We ran r2SCAN meta-GGA on O segregated to the coincidence interface between Rh(111) and N-terminated wurtzite AlN(000-1) (energetically preferred interstitial site, solute coverage of one atom per 0.75 nm², surface unit cells matched 4:3, relative rotation 30°, -0.1% and -0.1% strain on AlN) (remark: not checked against measurements; an idealized interface, with no sites tried inside the AlN) and found that its segregation energy relative to an interstitial site in bulk Rh (negative = favorable segregation) is -0.59 eV.
When Rh(H) Σ11 (113)/[1-10] symmetric tilt grain boundary, fcc Rh host with H at the boundary (area per solute atom of 0.84 nm²) is calculated with RPBE (remark: the same calculation in r2SCAN missed its lab check), the solute trapping energy at the most stable trap site relative to an interstitial site in bulk Rh, negative if trapped is -0.15 eV.
We ran r2SCAN meta-GGA on C at the Rh(111)/TaN(0001) coincidence interface with N-terminated WC-type TaN (Rh-site substitutional solute 0.3 Å off the interface plane, 1 solute per 1.00 nm², 16:13 surface-cell ratio, 13.9° in-plane rotation, TaN under 1.5% and 1.5% strain) (remark: not checked against measurements; an idealized interface, with no sites tried inside the TaN; the solute relaxes over 1 Å off that site) and found that its segregation energy relative to an interstitial site in bulk Rh (negative = favorable segregation) is 0.55 eV.
When O segregated to the coincidence interface between Rh(111) and TiN(001) (energetically preferred interstitial site, solute coverage of one atom per 1.00 nm², surface unit cells matched 16:11, relative rotation 4.3°, 2.4% and -0.8% strain on TiN) is calculated with r2SCAN meta-GGA (remark: not checked against measurements; an idealized interface, with no sites tried inside the TiN), the segregation energy relative to an interstitial site in bulk Rh (negative = favorable segregation) is -1.87 eV.
We ran r2SCAN meta-GGA on solute H at the coherent Rh(111)/Ru(0001) heterointerface (0.75 nm² of interface per solute atom, supercell with 1:1 surface cells, rotation angle 0°, in-plane strains in Ru of -0.6% and -0.6%) (remark: not checked against measurements; an idealized interface, with no sites tried inside the Ru) and found that its solute trapping energy at the most stable trap site relative to an interstitial site in bulk Rh, negative if trapped is -0.05 eV.
When C at the coincidence interface of Rh(111) with bcc Ta(110) (one solute atom per 0.75 nm², matched at 6:5 surface cells, rotated by 19.5°, Ta strained by -0.4% and -2.4%) is calculated with RPBE (remark: not checked against measurements; an idealized interface, with no sites tried inside the Ta), the solute trapping energy at the most stable trap site relative to an interstitial site in bulk Rh, negative if trapped is -0.86 eV.
We ran r2SCAN meta-GGA on nitrogen at the coincidence-lattice interface between the (111) face of Rh and the (0001) face of Ti (site: most stable interstitial, area per solute: 1.00 nm², matched surface cells: 16:13, rotation: 13.9°, Ti strain: 1.6% and 1.6%) (remark: not checked against measurements; an idealized interface, with no sites tried inside the Ti; a lower, rearranged form isn't counted) and found that its segregation energy relative to an interstitial site in bulk Rh (negative = favorable segregation) is -3.76 eV.